NbSi3C4 (R3m), neutral C monovacancy (site 2 of 4), 32-atom cell, μi = μi(pure element) by PET-OMat-S (machine-learned potential) => formation energy 0.58 eV
ordered Hf0.5Zr0.5O2 (Pc), neutral O monovacancy (site 2 of 4), 24-atom cell, μi = μi(pure element) by r2SCAN+rVV10 (remark: doubtful: it includes the strain energy of another functional's geometry) => formation energy 6.82 eV
Rb4FeSbCl12 (P4/mmm), neutral Sb interstitial, 36-atom cell, μi = μi(pure element) by DFT-PBEsol (remark: doubtful: it includes the strain energy of another functional's geometry) => formation energy -2.33 eV
alpha-Mg3Sb2, neutral Sb monovacancy, 30-atom cell, Sb-rich growth conditions by MACE-MPA-0 (machine-learned potential) => formation energy 2.11 eV
KFe2S3 (Cmcm), neutral S monovacancy (4-fold site), 24-atom cell, μi = μi(pure element) by DFT-PBEsol (remark: doubtful) => formation energy 3.41 eV
GaAl4As4Sb (Cm), neutral Al vacancy (site 2 of 4), 30-atom cell, from the pure elements by DFT (LDA) (remark: doubtful: it includes the strain energy of another functional's geometry) => formation energy 3.82 eV
α-cristobalite SiO2, neutral Si monovacancy, 24-atom cell, O-rich growth conditions by SevenNet-l3i5 (machine-learned potential) => formation energy 7.44 eV
Ni2Si (Fm-3m), neutral Si monovacancy, 24-atom cell, Ni-rich growth conditions by DFT-PBE => formation energy 1.43 eV
Mg5ZnO6 (Cm), neutral O monovacancy (site 5 of 6), 36-atom cell, μi = μi(pure element) by MACE-MPA-0 (machine-learned potential) => formation energy 6.86 eV
Ga2S2Te (I4_1md), neutral S monovacancy, 40-atom cell, μi = μi(pure element) by DFT (r2SCAN) => formation energy 2.61 eV
ordered Si0.5Ge0.5 (P-3m1), neutral Cu interstitial defect, 36-atom cell, Si-rich growth conditions by DFT (r2SCAN) (remark: doubtful: it includes the strain energy of another functional's geometry) => formation energy 1.43 eV
YSc4N5 (Immm), neutral N monovacancy (site 3 of 3), 30-atom cell, μi = μi(pure element) by DFT (LDA) (remark: doubtful: it includes the strain energy of another functional's geometry) => formation energy 3.83 eV
Au5Sb (R32), neutral Sb monovacancy, 24-atom cell, Au-rich growth conditions by PET-OMat-S (machine-learned potential) => formation energy 0.62 eV
RuCuAl4 (R-3m), neutral Ru monovacancy, 24-atom cell, μi = μi(pure element) by PET-OMAD-S (machine-learned potential) => formation energy 1.30 eV
CdZn2S2Se (P3m1), neutral S monovacancy (next to 1 Cd and 3 Zn), 24-atom cell, μi = μi(pure element) by DFT-PBEsol => formation energy 3.20 eV
Ni6GaSn (P-6m2), neutral Ni monovacancy (site 1 of 2), 24-atom cell, μi = μi(pure element) by DFT (LDA) (remark: doubtful: it includes the strain energy of another functional's geometry) => formation energy 1.39 eV